Task: estimate the BLYP result for the Rb2O(11-20) surface [R-3m] (10.7 Å film).
Answer: ionisation energy 2.0 eV